Computed values

DFT-r2SCAN run on trigonal Cs3K2YF9 (space group P-3m1) finished: volume = 22.0 Å³ per atom
DFT-r2SCAN run on orthorhombic MgPdZn2Ga (space group Cmcm) finished: plasma frequency = 6.22 eV, rms Fermi velocity = 10.3 ×10⁵ m/s, resistivity times mean free path = 13.5 ×10⁻¹⁶ Ω m², lowest plasma frequency = 5.65 eV, highest plasma frequency = 6.58 eV, resistivity times mean free path along best axis = 11.8 ×10⁻¹⁶ Ω m²
DFT-r2SCAN run on Ti6Mn5Ga (space group Immm) finished: resistivity times mean free path along worst axis = 16.2 ×10⁻¹⁶ Ω m², spin polarisation of current = 21 %
DFT-r2SCAN run on La6MgZn5 (space group Immm) finished: absorption of a small sphere in water (400 to 700 nm) = 19 μm²/μm³, absorption of a small sphere in water (700 to 1350 nm) = 4.8 μm²/μm³
DFT-r2SCAN run on monoclinic heptascandium decachloride (space group C2/m) finished: electrons outside the atoms per formula unit = 0.52
DFT-HSE06 run on Y2Cu(SO4)2(TeO3)2 (space group P-1) finished: theoretical least direct gap = 4.37 eV, theoretical band gap with spin-orbit coupling = 4.34 eV
DFT-r2SCAN run on tetragonal Pd4PtIn5 (space group P4/mmm) finished: mean Bader charge (Pd) = -0.61 e, mean Bader charge (Pt) = -0.96 e, mean Bader charge (In) = 0.68 e
DFT-r2SCAN run on rhombohedral Ba4Ru2WO12 (space group R3m) finished: Curie temperature = 86 K, mean field temperature = 255 K, Curie Weiss temperature = -391 K, magnon bandwidth = 43 meV
DFT-r2SCAN run on tetragonal Hf4PdCu (space group P4/mmm) finished: bulk modulus = 135 GPa
DFT-r2SCAN run on TiFe3Co4 (space group Pmmm) finished: interband ε2 (0.5 eV) = 43, interband ε2 (0.75 eV) = 27, interband ε2 (1 eV) = 30, interband ε2 (1.25 eV) = 30, interband ε2 (1.5 eV) = 35, interband ε2 (2 eV) = 27
DFT-HSE06 run on monoclinic Cs5IrO6 (space group C2/m) finished: sizes of the largest moments within atomic spheres (Ir) = 0.79 μB, sizes of the largest moments within atomic spheres (O) = 0.23 μB
DFT-r2SCAN run on trigonal LaAlMoO6 (space group P312) finished: elastic constant (C11) = 276 GPa, elastic constant (C12) = 133 GPa, elastic constant (C13) = 96.2 GPa, elastic constant (C33) = 188 GPa, elastic constant (C44) = 50.9 GPa, elastic constant (C15) = -30.2 GPa
DFT-r2SCAN run on Ge5Se6 (space group C2/m) finished: interband ε2 (0.5 eV) = 58, interband ε2 (0.75 eV) = 22, interband ε2 (1 eV) = 9.9, interband ε2 (1.25 eV) = 5.2, interband ε2 (1.5 eV) = 7.3, interband ε2 (2 eV) = 30
DFT-r2SCAN run on CoIr4Ga3 (space group I4/mmm) finished: mean Bader charge (Co) = 0.56 e, mean Bader charge (Ir) = -0.81 e, mean Bader charge (Ga) = 0.90 e
DFT-r2SCAN run on orthorhombic SrPtZn2 (space group Pnma) finished: elastic constant (C44) = 32.0 GPa, elastic constant (C55) = 21.6 GPa, elastic constant (C66) = 37.5 GPa
DFT-r2SCAN run on monoclinic NbMn2Pd8 (space group C2/m) finished: field gradient Vzz (Nb) = 1.13 ×10²¹ V/m², field gradient's asymmetry (Nb) = 0.68, quadrupole coupling size (Nb) = 8.74 MHz, highest NQR line (Nb) = 1.40 MHz, field gradient Vzz (Mn) = -1.39 ×10²¹ V/m², field gradient's asymmetry (Mn) = 0.88
r2SCAN+U run on tetragonal BaLa2CuO5 (space group I4cm) finished: electrons per atom (filled shells, Cu 3d) = 9.2, band centre from the valence band top (filled shells, Cu 3d) = -3.69 eV, electrons per atom (filled shells, O 2p) = 5.0, band centre from the valence band top (filled shells, O 2p) = -2.00 eV
r2SCAN+U run on monoclinic BiCoO(PO4) (space group P21/c) finished: mean spins with what they induce (Co) = 3 μB
DFT-r2SCAN run on rhombohedral Cs3MoReO8 (space group R3m) finished: hole mass (in the ab plane) = 40 m_e
r2SCAN+rVV10 run on Mg5Al(OH)13·4H2O (space group P1) finished: hole mass (along a) = 0.94 m_e
r2SCAN+U+rVV10 run on monoclinic AuTiF6 (space group C2/m) finished: energy above hull = 54 meV/atom, density = 5.50 g/cm³, formation energy with spin-orbit coupling = -2.568 eV/atom
DFT-r2SCAN run on Ta4NbCr (space group P4/mmm) finished: volume = 17.0 Å³ per atom
DFT-HSE06 run on monoclinic Ge3AsP2 (space group C2/m) finished: theoretical band gap = 1.09 eV
DFT-r2SCAN run on cubic Ba2PtAuZn6 (space group Fm-3m) finished: highest NQR line (Zn) = 12.3 MHz
r2SCAN+rVV10 run on trigonal BaY2Se3 (space group P-3m1) finished: plasma frequency = 4.07 eV, rms Fermi velocity = 6.47 ×10⁵ m/s, resistivity times mean free path = 20.5 ×10⁻¹⁶ Ω m², lowest plasma frequency = 3.42 eV, highest plasma frequency = 4.36 eV, resistivity times mean free path along best axis = 17.9 ×10⁻¹⁶ Ω m²
r2SCAN+rVV10 run on ScBr3 (space group R-3) finished: electron density of states mass = 11 m_e, effective density of conduction states at 300 K = 9.4e+20 per cm³, distance to the next conduction band = 0.01 eV, hole mass = 1.5 m_e, hole density of states mass = 3.2 m_e, effective density of valence states at 300 K = 1.4e+20 per cm³
DFT-r2SCAN run on trigonal TlHgIrF6 (space group P-31c) finished: volume = 18.5 Å³ per atom
r2SCAN+U run on tetragonal Sr2Co2O5 (space group P4/mmm) finished: theoretical least direct gap = 0.92 eV
r2SCAN+U run on NaVF4 (space group P21/c) finished: Neel temperature = 11 K, mean field temperature = 25 K, Curie Weiss temperature = -8.1 K, magnon bandwidth = 8.1 meV, fastest magnon speed = 2.4 km/s
r2SCAN+rVV10 run on tetragonal LaYAu2Bi4 (space group P4mm) finished: shear modulus = 23.4 GPa, Young's modulus = 63.1 GPa, Poisson ratio = 0.35, density = 11.4 g/cm³, hydrostatic bulk modulus = 69.0 GPa, universal anisotropy index = 0.31
DFT-r2SCAN run on hexagonal LaRh6Sn4 (space group P-6m2) finished: interband ε2 (3 eV) = 12, interband ε2 (5 eV) = 7.3
r2SCAN+rVV10 run on orthorhombic RbSO2Br (space group Pmmn) finished: electron density of states mass = 5.3 m_e, effective density of conduction states at 300 K = 3e+20 per cm³, distance to the next conduction band = 0.00 eV, hole mass = 0.70 m_e, hole density of states mass = 9.0 m_e, effective density of valence states at 300 K = 6.8e+20 per cm³